{"compound": "tetragonal La₂Au₃ZnSi₄", "space_group": "P4̄m2", "method": "r²SCAN", "quadrupole coupling size (Zn) [MHz]": 12.4, "highest NQR line (Zn) [MHz]": 3.71}
{"compound": "monoclinic Zr₂Au₆Al", "space_group": "C2/m", "method": "r²SCAN", "quadrupole coupling size (Al) [MHz]": 2.66, "highest NQR line (Al) [MHz]": 0.778}
{"compound": "Cr2ZrO8", "space_group": "P-3m1", "method": "r2SCAN+rVV10", "quadrupole coupling size (Zr) [MHz]": 10.6, "highest NQR line (Zr) [MHz]": 3.19}
{"compound": "TiTaW14", "space_group": "Cmmm", "method": "r²SCAN", "quadrupole coupling size (Ta) [MHz]": 228, "highest NQR line (Ta) [MHz]": 45.1}
{"compound": "ThHfCo2H6", "space_group": "R-3m", "method": "r²SCAN", "quadrupole coupling size (Hf) [MHz]": 990, "highest NQR line (Hf) [MHz]": 212, "field gradient Vzz (Co) [×10²¹ V/m²]": -1.54, "field gradient's asymmetry (Co)": 0.00, "quadrupole coupling size (Co) [MHz]": 15.7, "highest NQR line (Co) [MHz]": 3.36}
{"compound": "tetragonal Ti₂CrPt", "space_group": "P4/mmm", "method": "r²SCAN", "quadrupole coupling size (Cr) [MHz]": 13.3, "highest NQR line (Cr) [MHz]": 6.67}
{"compound": "tetragonal Sc₄Ir₃Zn", "space_group": "I4/mmm", "method": "r²SCAN", "quadrupole coupling size (Zn) [MHz]": 5.59, "highest NQR line (Zn) [MHz]": 1.68}
{"compound": "tetragonal ScTi₂TaC₄", "space_group": "I4/mmm", "method": "r²SCAN", "quadrupole coupling size (Ti) [MHz]": 1.20, "highest NQR line (Ti) [MHz]": 0.258, "field gradient Vzz (Ta) [×10²¹ V/m²]": -3.21, "field gradient's asymmetry (Ta)": 0.00, "quadrupole coupling size (Ta) [MHz]": 246, "highest NQR line (Ta) [MHz]": 52.7}
{"compound": "KAlSiS4", "space_group": "I-4", "method": "r2SCAN+rVV10", "quadrupole coupling size (S) [MHz]": 20.3, "highest NQR line (S) [MHz]": 10.5}
{"compound": "rhombohedral SrPd₂Sn", "space_group": "R3̄m", "method": "r²SCAN", "quadrupole coupling size (Pd) [MHz]": 149, "highest NQR line (Pd) [MHz]": 44.7, "field gradient Vzz (Sn) [×10²¹ V/m²]": 18.2, "field gradient's asymmetry (Sn)": 0.00}
{"compound": "monoclinic ordered Zr₀.₅Ti₀.₅Te₂", "space_group": "C2/m", "method": "r2SCAN+rVV10", "quadrupole coupling size (Ti) [MHz]": 14.5, "highest NQR line (Ti) [MHz]": 3.10}
{"compound": "tetragonal ordered Zr₀.₅Ti₀.₅Rh₂Zn", "space_group": "P4/mmm", "method": "r²SCAN", "quadrupole coupling size (Ti) [MHz]": 1.53, "highest NQR line (Ti) [MHz]": 0.328, "field gradient Vzz (Rh) [×10²¹ V/m²]": 0.56, "field gradient's asymmetry (Rh)": 0.78}
{"compound": "Ta4GaGeC2", "space_group": "P-6m2", "method": "r²SCAN", "quadrupole coupling size (Ge) [MHz]": 55.0, "highest NQR line (Ge) [MHz]": 9.17, "field gradient Vzz (C) [×10²¹ V/m²]": 0.01}
{"compound": "tetragonal LaScPd₆", "space_group": "P4/mmm", "method": "r²SCAN", "quadrupole coupling size (Sc) [MHz]": 0.732, "highest NQR line (Sc) [MHz]": 0.157}
{"compound": "Mn4ZnAlC2", "space_group": "P-6m2", "method": "r²SCAN", "quadrupole coupling size (Al) [MHz]": 9.40, "highest NQR line (Al) [MHz]": 2.82, "field gradient Vzz (C) [×10²¹ V/m²]": 0.44, "field gradient's asymmetry (C)": 0.00}
{"compound": "MnZrTiSe4", "space_group": "Cm", "method": "r²SCAN", "quadrupole coupling size (Zr) [MHz]": 14.7, "highest NQR line (Zr) [MHz]": 4.40, "field gradient Vzz (Ti) [×10²¹ V/m²]": -3.19, "field gradient's asymmetry (Ti)": 0.54, "quadrupole coupling size (Ti) [MHz]": 19.1, "highest NQR line (Ti) [MHz]": 3.96}